{"formula": "KLaTi2O6", "sg": "Amm2", "case": "sheared by +1.2% between the [001] and [100] axes", "xc": "SevenNet-l3i5+D3(BJ) (machine-learned potential)", "energy relative to the unstrained structure [meV/atom]": 0.475, "σ_shear [GPa]": 1.100}
{"formula": "MgSnAs2", "sg": "R3m", "case": "-0.75% axial strain in the [11-20] direction", "xc": "PBE", "energy relative to the unstrained structure [meV/atom]": 0.269, "uniaxial stress (tension positive) [GPa]": -0.405}